First-principles data

r²SCAN run on HfTi5Si6 (space group Pmmm, No. 47) finished: density of states within about 0.4 eV of the Fermi energy = 0.538 states/eV per atom